r²SCAN+rVV10 predicts that the reaction Si-O + HF → Si-F + H-O of one molecule with one Si-O bond in a-SiO2 (normal density, bond-switching model) (before reaction, molecule next to a 1.61 Å scissile bond chosen as representative, where the attacked silicon has 4 O ligands and the leaving oxygen binds 2 Si at 141° to the bond) (remark: the glass is a bond-switching model) has a separation between the Si under attack and the departing O of 1.60 Å, a Si···F separation of the attacked centre and the guest molecule's F of 3.14 Å, an internuclear distance r from the transferred H to the F of the attacking molecule of 0.94 Å and a d(O_leaving–H_transferred) of 3.04 Å.